We ran RPBE//rev-vdW-DF2 on the elementary step CH₂C(C)CO* + * → CH₂CC* + CO* on Ru(101̄5) (remark: the top lies below the separated reactants or products) and found that its activation barrier from the adsorbed reactant is -0.33 eV.